We ran LDA on a free-standing 2D crystal of ordered InTe0.5Se0.5 (space group R3m) (1 monolayer) (remark: doubtful) and found that its CBM depth below vacuum is 4.3 eV.
When the (001) surface of orthorhombic MnP (space group Pnma) (5.9 Å film) is calculated with PBE, the density of states N(E) averaged over approximately EF ± 0.2 eV is 0.808 states/eV per atom, the spin polarisation near the Fermi level is -36.92 % and the maximum site-projected spin moment is 2.355 μB.
We ran PBE on the (110) surface of Mo (6.7 Å slab) and found that its density of states N(E) averaged over approximately EF ± 0.2 eV is 1.041 states/eV per atom.
We ran revPBE+D3(BJ) on the (100) surface of ordered Ge0.5Si0.5O2 (space group Pmn21) (8.3 Å slab) and found that its CBM depth below vacuum is 5.8 eV.